## LiSrCeS3 in Pnma, no. 62
DFT-r2SCAN results
electric field gradient (EFG) V_zz at lithium nuclei: 0.073 ×10²¹ V/m²
η_Q(Li): 0.50
modulus of the lithium nuclear quadrupole coupling e²Qq/h: 0.071 MHz
highest Li NQR frequency: 0.037 MHz
electric field gradient (EFG) V_zz at strontium nuclei: -1.44 ×10²¹ V/m²
η_Q(Sr): 0.23

## Pd3Ag2Ga in Cmmm, no. 65
DFT-r2SCAN results
shortest Pd–Ga bond length: 2.60 Å
shortest Pd–Ag bond length: 2.69 Å

## CaYIn2 in P4/mmm, no. 123
DFT-r2SCAN results
average QTAIM charge of Ca: 1.29 e
average QTAIM charge of Y: 1.46 e
average QTAIM charge of In: -1.38 e

## SmCo2B2 in I4/mmm, no. 139
DFT-r2SCAN results
imaginary part of the dielectric constant due to interband transitions at 0.5 eV: 18
imaginary part of the dielectric constant due to interband transitions at 0.75 eV: 18
imaginary part of the dielectric constant due to interband transitions at 1 eV: 30
imaginary part of the dielectric constant due to interband transitions at 1.25 eV: 24
imaginary part of the dielectric constant due to interband transitions at 1.5 eV: 20
imaginary part of the dielectric constant due to interband transitions at 2 eV: 16

## Sm3NiAlS7 in P63, no. 173
DFT-r2SCAN results
splitting between the top valence band and the next same-spin band: 0.00 eV

## Mn2SnF6 in C2/m, no. 12
r2SCAN+U results
effective hole mass along the crystallographic c axis: 1.5 m_e
hole effective mass along the b axis: 3.1 m_e
m_h* (⊥ bc plane): 16 m_e

## Tl2PuI2Br4 in C2/m
r2SCAN+U results
6s-projected electron count per Tl site in the occupied bands: 2.0
band center ε_6s − E_VBM of occupied Tl states: -3.57 eV
6p-projected electron count per Tl site in the occupied bands: 0.7
6d-projected electron count per Pu site in the occupied bands: 2.3
5f-projected electron count per Pu site in the occupied bands: 5.0
band center ε_5f − E_VBM of occupied Pu states: -1.89 eV

## BaRhSn in P4/nmm, no. 129
DFT-r2SCAN results
formation energy per atom: -0.6 eV atom⁻¹